First-principles data

Crystal  Symmetry  Case  Functional  Result
cubic MoCr₄Mg  F4̄3m  -  DFT (LDA)  heat of formation 0.15 eV atom⁻¹
hexagonal Y₆FeBi₂  P6̄2m  -  vdW-DF2  volume 29.8 Å^3/atom
Pt2Se3  R-3m  -  rev-vdW-DF2  volume 20.2 Å^3/atom
tetragonal Pb₅SSe₃Te  I4mm  -  DFT-r2SCAN  heat of formation -0.62 eV atom⁻¹
orthorhombic MnCoB₂  Pmc2₁  P = 2 GPa  PET-OMat-S (machine-learned potential)  volume 8.0 Å^3/atom
rhombohedral Ru₂CoNi₂Al₃  R3m  +3% uniaxial deformation along [11̄00]  DFT-PBEsol  N(E) within ~0.2 eV of EF 0.779 states/eV per atom; spin polarization near the Fermi level -45.65 %; maximum local spin moment 1.681 Bohr magnetons; total energy per atom referenced to zero strain 6.818 meV per atom; uniaxial tensile stress (negative in compression) 5.548 GPa
trigonal Pt₂Co₃  P3̄m1  -  EAM (force field)  volume 13.6 Å^3/atom
ZrTaPd8  Cmmm  -  DFT-PBEsol  volume 15.4 Å^3/atom